## SrCaLa2Rh (P4/mmm)
MACE-MPA-0 (machine-learned potential) results
lowest q = 0 optical phonon frequency ν_opt (minus sign if imaginary): 38.51 cm^-1

## AgH5Rb4 (R-3m, no. 166)
HSE06 hybrid DFT results
lowest q = 0 optical phonon frequency ν_opt (minus sign if imaginary): -436.0 cm^-1

## As7Ga6In (I-4m2, no. 119)
DFT (PBEsol) results
lowest q = 0 optical phonon frequency ν_opt (minus sign if imaginary): 41.51 cm^-1
lattice thermal conductivity at 300 K, averaged over x, y and z: 18.64 W/(m·K)
phonon thermal conductivity κph in the plane normal to c at 300 K: 21.86 W/(m·K)
average κL at 300 K (isotopically pure): 18.84 W/(m·K)

## FePS (P21/c, no. 14)
r2SCAN meta-GGA results
lowest q = 0 optical phonon frequency ν_opt (minus sign if imaginary): 203.3 cm^-1

## orthorhombic SiS2 (Ibam), +3% uniaxial strain along [100], other dimensions held
HSE06+D3 results
lowest q = 0 optical phonon frequency ν_opt (minus sign if imaginary): 54.81 cm^-1

## Sc2AlGaN4 (R3m)
DFT (PBEsol) results
lowest q = 0 optical phonon frequency ν_opt (minus sign if imaginary): 116.3 cm^-1
average high-frequency dielectric constant: 9.054
long-wavelength refractive index n∞ averaged over polarisation directions: 3.009

## rutile-type ZrO2 (P42/mnm), at 6 GPa
DFT (PBEsol) results
lowest q = 0 optical phonon frequency ν_opt (minus sign if imaginary): 73.79 cm^-1
lattice thermal conductivity at 300 K, averaged over x, y and z: 16.96 W/(m·K)
phonon thermal conductivity κph in the plane normal to c at 300 K: 15.12 W/(m·K)
c-axis κ_lat at 300 K: 20.64 W/(m·K)
average κL at 300 K (isotopically pure): 17.16 W/(m·K)
experimental value: ZrO2 (phase not stated) at ambient pressure: thermal conductivity = 2 W/(m K) (ceramic, stabilised), thermal conductivity = 1.97 W/(m K) (crucible material), thermal conductivity = 2 W/(m K) (typical value)

## γ-nitrogen (N), pressure: 3 GPa
PBEsol+D3(BJ) results
lowest q = 0 optical phonon frequency ν_opt (minus sign if imaginary): 83.59 cm^-1

## Ga5P2As2Sb (R3m), +1% biaxial strain in the (10-10) plane
PET-OMAD-S (machine-learned potential) results
lowest q = 0 optical phonon frequency ν_opt (minus sign if imaginary): 37.85 cm^-1

## AgPd2Zn (P4/mmm, no. 123)
DFT (PBEsol) results
lowest q = 0 optical phonon frequency ν_opt (minus sign if imaginary): 114.6 cm^-1
ρph(300 K) in the ab plane: 2.739 uOhm cm
ρph(300 K) along c: 2.791 uOhm cm
λep: 0.108
mean free path of electrons at 300 K: 45.52 nm

## AlIr2YZr (I-4m2, no. 119)
HSE06 hybrid DFT results
lowest q = 0 optical phonon frequency ν_opt (minus sign if imaginary): 87.35 cm^-1

## Cu2SnTe3 (Imm2), +3% biaxial strain in the (010) plane
PET-OMAD-S (machine-learned potential) results
lowest q = 0 optical phonon frequency ν_opt (minus sign if imaginary): 41.96 cm^-1

## Ag2CdSeSiTe3 (Cm, no. 8), (100) biaxial strain, ε = -1.2%
DFT (PBEsol) results
lowest q = 0 optical phonon frequency ν_opt (minus sign if imaginary): 23.45 cm^-1

## Hf2ZrAl (P4/mmm)
MACE-MPA-0 (machine-learned potential) results
lowest q = 0 optical phonon frequency ν_opt (minus sign if imaginary): 99.59 cm^-1

## AuCu3Sn2 (P-3m1, no. 164)
PET-OMat-S (machine-learned potential) results
lowest q = 0 optical phonon frequency ν_opt (minus sign if imaginary): 23.17 cm^-1

## Au2MgSi2Sr (P-3m1, no. 164)
HSE06 hybrid DFT results
lowest q = 0 optical phonon frequency ν_opt (minus sign if imaginary): 59.45 cm^-1

## BaLa2SnO6 (R3)
DFT (PBEsol) results
lowest q = 0 optical phonon frequency ν_opt (minus sign if imaginary): 82.48 cm^-1
average high-frequency dielectric constant: 4.409
long-wavelength refractive index n∞ averaged over polarisation directions: 2.100
double refraction (ne − no): -0.074

## As4Ga3In2N (R3m, no. 160), (0001) biaxial strain, ε = +1%
r2SCAN meta-GGA results
lowest q = 0 optical phonon frequency ν_opt (minus sign if imaginary): 37.18 cm^-1

## AlMoV4 (P4/mmm, no. 123), pressure: 2 GPa
DFT (PBEsol) results
lowest q = 0 optical phonon frequency ν_opt (minus sign if imaginary): 104.2 cm^-1

## BeS3Zn2 (Imm2, no. 44)
PET-OMAD-S (machine-learned potential) results
lowest q = 0 optical phonon frequency ν_opt (minus sign if imaginary): 92.10 cm^-1

## B2CaO6Si (R-3, no. 148)
MACE-MPA-0 (machine-learned potential) results
lowest q = 0 optical phonon frequency ν_opt (minus sign if imaginary): 181.6 cm^-1

## GaInYZr (F-43m, no. 216)
MACE-MPA-0 (machine-learned potential) results
lowest q = 0 optical phonon frequency ν_opt (minus sign if imaginary): 109.9 cm^-1

## C3NbVW (Imm2, no. 44)
DFT (PBEsol) results
lowest q = 0 optical phonon frequency ν_opt (minus sign if imaginary): 103.2 cm^-1

## CCa2O4 (Pnma, no. 62), lattice parameters set to Ca2SiO4 values
r2SCAN meta-GGA results
lowest q = 0 optical phonon frequency ν_opt (minus sign if imaginary): 59.98 cm^-1
average high-frequency dielectric constant: 2.920
long-wavelength refractive index n∞ averaged over polarisation directions: 1.709

## Ga3SbAs2 (I-4m2)
PET-OMat-S+D3(BJ) (machine-learned potential) results
lowest q = 0 optical phonon frequency ν_opt (minus sign if imaginary): 55.82 cm^-1
lattice thermal conductivity at 300 K, averaged over x, y and z: 18.02 W/(m·K)
phonon thermal conductivity κph in the plane normal to c at 300 K: 19.89 W/(m·K)
c-axis κ_lat at 300 K: 14.27 W/(m·K)
average κL at 300 K (isotopically pure): 18.33 W/(m·K)

## Y2In2Se5S (Cm), -4.5% uniaxial strain along [001]
rVV10 results
lowest q = 0 optical phonon frequency ν_opt (minus sign if imaginary): 24.27 cm^-1

## tetragonal strontium titanium oxide, shear strain of +2.4% between the [110] and [001] directions
HSE06 hybrid DFT results
lowest q = 0 optical phonon frequency ν_opt (minus sign if imaginary): -119.1 cm^-1

## LuO5SSbZn2 (P1, no. 1)
r2SCAN meta-GGA results
lowest q = 0 optical phonon frequency ν_opt (minus sign if imaginary): 91.03 cm^-1
average high-frequency dielectric constant: 4.743
long-wavelength refractive index n∞ averaged over polarisation directions: 2.178

## AgAuW10 (C2/m, no. 12)
EAM (force field) results
lowest q = 0 optical phonon frequency ν_opt (minus sign if imaginary): 78.31 cm^-1

## Au2MgSe4Si (I-42m, no. 121)
vdW-DF-cx results
lowest q = 0 optical phonon frequency ν_opt (minus sign if imaginary): -31.13 cm^-1

## KO2Sc (P63/mmc, no. 194)
r2SCAN+D3(BJ)-ATM results
lowest q = 0 optical phonon frequency ν_opt (minus sign if imaginary): 78.79 cm^-1
average high-frequency dielectric constant: 3.615
long-wavelength refractive index n∞ averaged over polarisation directions: 1.901
double refraction (ne − no): -0.162

## AuC2Hf4P (P-6m2, no. 187)
DFT (PBEsol) results
lowest q = 0 optical phonon frequency ν_opt (minus sign if imaginary): 61.43 cm^-1
ρph(300 K) in the ab plane: 23.19 uOhm cm
ρph(300 K) along c: 253.9 uOhm cm
λep: 0.386
mean free path of electrons at 300 K: 5.870 nm